Compound; Symmetry; Functional; Result
thulium iron antimonide Tm6FeSb2; P-62m; r2SCAN+rVV10; "minimum thulium–iron bond distance d_min 2.79 angstrom; minimum thulium–antimony bond distance d_min 3.13 angstrom"
C10H14O3; P21; r2SCAN+rVV10 shifted to the HSE06 gap; "real part of the refractive index for E ∥ b at 589 nm 1.57; principal index of refraction at λ = 589 nm with vibration direction 37° from c 1.69; refractive index at 589 nm for light polarized at 50° to a 1.81"
PaHBr6; P-1; r2SCAN+rVV10; "average net Bader charge per Pa atom 2.42 e; average net Bader charge per H atom 0.29 e; average net Bader charge per Br atom -0.45 e"
lithium uranium bromide LiUBr6; C2/c; r2SCAN+rVV10; formation energy per atom -1.5 eV per atom